First-principles data

When LiZrPdIn in No. 216 is calculated with hybrid DFT (HSE06), the atomic volume is 17.1 Å³ per atom.